First-principles data

| Compound | Space group | Functional | Result |
|---|---|---|---|
| Cs3TlF6 | Fm-3m, No. 225 | r2SCAN meta-GGA | ρ 4.94 g/cm³; energy above the lowest-energy combination of other phases 28 meV/atom; E_coh 3.56 eV/atom |
| Gd6AuBi2 | P-62m, No. 189 | r2SCAN meta-GGA | ρ 9.69 g/cm³; energy above the lowest-energy combination of other phases -44 meV/atom; E_coh 4.36 eV/atom; Fermi-level density of states 0.48 per eV per atom |
| CaNi3Pt2 | P6/mmm, No. 191 | r2SCAN meta-GGA | ρ 10.87 g/cm³; E_coh 4.90 eV/atom; Fermi-level density of states 0.775 per eV per atom |
| In4Sb3P | Pmm2, No. 25 | r²SCAN+rVV10 | ρ 5.52 g/cm³; energy above the lowest-energy combination of other phases 25 meV/atom; E_coh 3.03 eV/atom |